Calculated properties

Formula  Symmetry  System  Method  Remark  Formation energy from the elements [eV per atom]
CuAlSTe  P1  -  vdW-DF-cx  doubtful: it includes the strain energy of another functional's geometry  -0.47
MnMo3Ga4  P4/mmm  -  r2SCAN  not the ground state; doubtful: it includes the strain energy of another functional's geometry  0.05
Nb2CSb MAX phase  P63/mmc  -  HSE06  -  -0.55
TiCo2PdSi5  P3m1  -  r2SCAN  -  -0.42
TiSnS2Se2  Cm  -  HSE06+D3(BJ)  -  -0.90
Ga2Al2N3Sb  Cm  -  LDA  doubtful: it includes the strain energy of another functional's geometry  -0.51
Co7Ir  P4/mmm  -  LDA  doubtful: it includes the strain energy of another functional's geometry  0.18
Ga4Sb4P5As3  Pmm2  -  PET-OMat-S (machine-learned potential)  -  0.03
Al8As3Sb5  R3m  R3m order with 38% unlike pairs  HSE06  -  -0.38
HfTi2PdNi3P4  Pm  -  rev-vdW-DF2  doubtful: it includes the strain energy of another functional's geometry  -0.95
Sr2HfPbO6  R3  -  r2SCAN  doubtful  -2.78
Ti2CoVSi2  R3m  -  r2SCAN  -  -0.51
Au3PdSn3  R-3  -  r2SCAN  -  -0.12
LaPd4Zn  F-43m  -  GAM  -  -0.53
Y4Ag2InGa  R-3m  -  LDA  doubtful: it includes the strain energy of another functional's geometry  -0.48
Sc3RhNi2Ge3  Amm2  -  AM05  doubtful: it includes the strain energy of another functional's geometry  -0.88
In4GaB2Sb7  Imm2  -  r2SCAN  -  0.08
GaSnBi  I4mm  -  HSE06  -  0.14
La2C2N4O  C2/c  -  MACE-MPA-0 (machine-learned potential)  -  -1.39
HgSnSTe  P2/m  -  vdW-DF3-opt1  doubtful: it includes the strain energy of another functional's geometry  -0.23
LaNi12B6  R-3m  -  HSE06  -  -0.33
Rb2SI4  I4/mmm  -  HSE06  -  -0.89
TaNb2WCo8  P3m1  -  r2SCAN  -  0.04
Ba2PtNiSb2  P-6m2  -  HSE06  -  -0.89